Computed values

1. TaP in P-6m2, No. 187, (11-20) face, d_slab = 16.4 Å: SCAN near-Fermi-level density of states (DOS, window half-width ≈ 0.2 eV) 0.302 states/eV per atom
2. ordered Sn0.5Si0.5C in P3m1, No. 156, neutral vacancy on the Si sublattice (site 1 of 3), 36-atom supercell, elemental reference states: PBEsol defect formation energy 7.28 eV
3. ordered Ta0.5Nb0.5As2 in Cm, No. 8, (010) face, d_slab = 10.1 Å: HSE06 vacuum work function 4.59 eV
4. ordered Hf0.25Ti0.75N in Cmmm, No. 65, Ti-site Zr (site 1 of 2), 1-in-12 replacement: r2SCAN a-axis lattice constant 6.134 angstrom, unit-cell parameter b 8.677 angstrom, c lattice constant 3.077 angstrom, average of the 6 shortest interatomic distances from the doping site 2.225 angstrom, change in average atomic volume 1.675 %
5. MnFe2 in P-3m1, No. 164, (0001) face, d_slab = 11.9 Å: MEAM (force field) surface energy σ 2.09 J m⁻²
6. PtSSe, atomically thin sheet: HSE06 (remark: doubtful) ionisation energy 6.93 eV
7. HfGe2SiO8 in P2, No. 3, neutral vacancy on the Ge sublattice (site 1 of 2), 24-atom supercell: PBE calculated widest band gap in the vicinity of the Fermi level 3.188 eV, calculated ε(lowest unoccupied) − ε(highest occupied) 0.000 eV
8. In3PAs2 in P3m1, No. 156, (11-20) face, d_slab = 8.6 Å: PBE+D3(BJ) ionisation energy 4.93 eV